* BaSn3O4 (P-62c), (21-30) surface, ending in Sn over Sn, SnO2 (out of Sn2O2) and 2 O, from the bulk band edges: hybrid DFT (HSE06) IP 5.32 eV
* Nb2O2(SO4)3 (Pna21), O vacancy, site 4a at 0.12 0.65 0.23, in the growth that favours it most: r2SCAN with HSE06 band edges E_f(q = +2, EF = E_VBM) -3.63 eV, E_f(q = +1, EF = E_VBM) -1.04 eV, E_f(q = 0, EF = E_VBM) 2.59 eV
* Ba4ZrO6(10-11) slab (No. 167), outermost layer O, subsurface Zr, from the bulk band edges: DFT (r2SCAN) electron affinity 1.55 eV
* orthorhombic Y2Mo3O12(011) slab (No. 60), outermost layer 2 O (out of 3 O), subsurface Mo (out of MoO), O (out of MoO), O, O, O, O, O (out of 3 O), O, Y2Mo2, 6 O, Y2Mo2, O, 3 O, O, O, O, O, MoO, MoO, O, O, O, O, 3 O and O: DFT (r2SCAN) γ_surf 0.53 J/m2
* Mg3Nb6O11 (No. 164), carbon substitutional on oxygen (CO), site 3f at 0.5 0 0.5: hybrid DFT (HSE06) (remark: further charges may be stable) ε(0/1-) − Ev 0.75 eV, Ec − ε(0/1-) 0.48 eV, ε(1-/2-) − Ev 1.02 eV, Ec − ε(1-/2-) 0.21 eV
* FeB-type HfSi, Cu in dilute solid solution: DFT (r2SCAN) (remark: it replaces Si) solution energy E_sol at solute saturation 0.17 eV, solute-induced volume change 1.0 Å³ per solute atom
* Zn2GeSiAs4 (I-4), (001) surface, ending in half a plane of ZnGe over 2 As, from the bulk band edges: DFT (r2SCAN) IP 4.50 eV
* CuIrSiS4(110) slab (No. 74), outermost layer half a plane of Cu, subsurface 2 S: DFT (r2SCAN) outward displacement of the outermost Cu atoms relative to the slab centre -0.76 Å